Simulation summary

| compound | symmetry | method | remark | directionally averaged hole effective mass (harmonic mean) [mₑ] |
|---|---|---|---|---|
| Zn2TeSe | Pmc21 | WC | - | 0.231 |
| Si3CO8 | C2 | mTASK | doubtful | 4.733 |